Calculated properties

compound; case; theory; remark; result
hydroxylated rutile SnO2(110) with 4.7 terminal OH and 4.7 bridging OH per nm²; "reaction O-InMe2* + H2O → O-InMe(OH)* + CH4 (co-reactant's ligand exchange; following O-H* + InMe3 → O-InMe2* + CH4; the grafted In is bonded to one O and one OH of the surface), 1.29 nm² cell"; r2SCAN+rVV10; "not checked against measurements; sensitive to the slab's thickness"; "reactant adsorption energy (negative if bound) -0.77 eV; reaction energy after desorption of the gaseous product, relative to the separated reactants -1.03 eV; reaction energy to the adsorbed product state, referenced to the separated reactants, before desorption -1.19 eV; energy required to desorb the gaseous product 0.16 eV"
α-cristobalite SiO2(101) surface with a single-silanol density of 4.9 nm⁻²; "reaction O-H* + Si2Cl6 → O-Si(SiCl3)Cl2* + HCl (first ligand exchange; SiCl3 = trichlorosilyl), 1.63 nm² cell"; r2SCAN+rVV10; not checked against measurements; "reactant adsorption energy (negative if bound) -0.60 eV; reaction energy after desorption of the gaseous product, relative to the separated reactants -0.57 eV; reaction energy to the adsorbed product state, referenced to the separated reactants, before desorption -0.75 eV; energy required to desorb the gaseous product 0.18 eV"
OH-terminated α-Al2O3(0001) with a bridging-OH coverage of 15.3 per nm²; reaction O-H* + Hf(OtBu)4 → O-Hf(OtBu)3* + tBuOH (first ligand exchange), 1.37 nm² cell; ωB97M-V//r2SCAN+rVV10; not checked against measurements; "reactant adsorption energy (negative if bound) -2.02 eV; reaction energy after desorption of the gaseous product, relative to the separated reactants -1.65 eV; reaction energy for the lowest-energy site found, between separated reactants and separated products -2.13 eV; reaction energy to the adsorbed product state, referenced to the separated reactants, before desorption -2.20 eV; energy required to desorb the gaseous product 0.54 eV"
Si(110), with one H on each top Si atom; etch step (*Si)(*SiH)2SiH + H2(g) → (*SiH)2SiH2 + *SiH (H2 breaking the Si-Si back bond), 1.25 nm² cell; HSE06-D3(BJ)//r2SCAN+rVV10; not checked against measurements; "E_ads of the reactant (negative if bound) -0.05 eV; energy change on forming the product from the separated reactants 0.45 eV"
amorphous HfO2 at zero adsorbate coverage; etch step PF3(g) → F (on 1 Hf) + PF2 (on 1 O) (PF3 breaking its P-F bond), 1.19 nm² cell; ωB97M-V//r2SCAN+rVV10; "not checked against measurements; one patch of a glass that a learned potential made"; "reactant adsorption energy before reaction (negative means binding) -0.87 eV; energy of the product relative to the separated reactants -2.18 eV"
otherwise H-covered Si(001) with a (2×1) reconstruction; "reaction AsH3(g) → AsH2* + H* (dissociative adsorption; AsH2 goes to the Si atom and H to the Ge atom) at the two atoms of one dimer (bare Si and bare Ge), 2.36 nm² cell"; RPBE//r2SCAN+rVV10; not checked against measurements; "reactant adsorption energy (negative if bound) -0.35 eV; E(product) − E(separated reactants) -1.56 eV"
pristine Cu(100) surface; etch step HCl(g) → Cl (on 4 Cu) + H (on 2 Cu) (HCl breaking its H-Cl bond), 1.01 nm² cell; rev-vdW-DF2//r2SCAN+rVV10; not checked against measurements; "reactant adsorption energy before reaction (negative means binding) -0.19 eV; energy of the product relative to the separated reactants -1.35 eV"
amorphous InGaZnO4 with 6.9 OH per nm²; "reaction O-AlMe(OiPr)* + H2O → O-Al(OH)(OiPr)* + CH4 (co-reactant's ligand exchange; following O-H* + AlMe2(OiPr) → O-AlMe(OiPr)* + CH4; the grafted Al is bonded to two O of the surface), 1.16 nm² cell"; rev-vdW-DF2//r2SCAN+rVV10; "not checked against measurements; one patch of a glass that a learned potential made"; "reactant adsorption energy (negative if bound) -0.81 eV; reaction energy after desorption of the gaseous product, relative to the separated reactants -1.37 eV; reaction energy to the adsorbed product state, referenced to the separated reactants, before desorption -1.49 eV; energy required to desorb the gaseous product 0.12 eV"
bare anatase TiO2(101); etch step Br2(g) → Br (on 1 O) + Br (on 1 Ti) (Br2 breaking its Br-Br bond), 1.16 nm² cell; RPBE//r2SCAN+rVV10; not checked against measurements; "E_ads of the reactant (negative if bound) 0.14 eV; energy change on forming the product from the separated reactants 1.13 eV"
β-Si3N4(0001) bearing 6.0 OH groups and 6.0 NH groups per nm²; reaction O-H* + Hf(NMe2)4 → O-Hf(NMe2)3* + HNMe2 (first ligand exchange), 1.50 nm² cell; HSE06-D3(BJ)//r2SCAN+rVV10; not checked against measurements; "reactant adsorption energy (negative if bound) -0.89 eV; reaction energy after desorption of the gaseous product, relative to the separated reactants -1.71 eV; reaction energy to the adsorbed product state, referenced to the separated reactants, before desorption -1.99 eV; energy required to desorb the gaseous product 0.29 eV"
AlN(10-10) surface passivated with one fluorine atom on every top-layer aluminum and one hydrogen atom on every top-layer nitrogen; etch step *AlF + HF(g) → *AlF-F + H (on 1 N) (HF splitting its H-F bond), 0.93 nm² cell; HSE06-D3(BJ)//r2SCAN+rVV10; not checked against measurements; "E_ads of the reactant (negative if bound) -0.48 eV; energy change on forming the product from the separated reactants 0.22 eV"
hydroxylated monoclinic ZrO2(-111), with 4.5 bridging OH per nm²; etch step HF(g) → F (on 1 Zr) + H (on 1 O) (HF splitting its H-F bond, starting over Zr and O), 1.33 nm² cell; r2SCAN+rVV10; not checked against measurements; "E_ads of the reactant (negative if bound) -0.99 eV; energy change on forming the product from the separated reactants -1.37 eV"
otherwise H-terminated 4H-SiC(000-1) with bilayer steps; "reaction SiH4(g) → SiH3* + H* (dissociative adsorption; SiH3 goes to the C atom and H to the Si atom) at an atom of a step's edge and a top atom bonded to it (bare Si and bare C), 2.62 nm² cell"; r2SCAN+rVV10; not checked against measurements; "reactant adsorption energy (negative if bound) -0.36 eV; E(product) − E(separated reactants) -3.11 eV"
clean Ge(001)-2×1, strained by −3.0% in its plane; reaction GeH4(g) → GeH3* + H* (dissociative adsorption) at the two atoms of one dimer (bare Ge and bare Ge), 2.41 nm² cell; r2SCAN+rVV10; not checked against measurements; "reactant adsorption energy (negative if bound) -0.37 eV; E(product) − E(separated reactants) -1.65 eV"
H-terminated GaP(001)-(2×2); "reaction Ga(CH3)3(g) + H* → Ga(CH3)2* + CH4(g) (exchange with a surface group; the molecule's C atom bonds to the surface group's H atom, and the rest of the molecule stays on the surface) at a surface P atom, one H on each dimer, 1.18 nm² cell"; rev-vdW-DF2//r2SCAN+rVV10; not checked against measurements; "reactant adsorption energy (negative if bound) -0.77 eV; reaction energy after desorption of the gaseous product, relative to the separated reactants -0.82 eV; reaction energy to the adsorbed product state, referenced to the separated reactants, before desorption -0.96 eV; energy required to desorb the gaseous product 0.15 eV"
alpha-AlF3 (01-12) slab with one surplus AlF3 formula unit on the surface; ligand transfer F* + SiCl4 → Cl* + SiFCl3, which hands Cl to the added Al atom (originally bonded to 5 F), 1.92 nm² cell; r2SCAN+rVV10; not checked against measurements; "reactant adsorption energy before reaction (negative means binding) -0.71 eV; reaction energy to the adsorbed products, referenced to the separated reactants, excluding desorption -0.43 eV; reaction energy ΔE = E(separated products) − E(separated reactants), lowest-energy surface structure found -0.23 eV"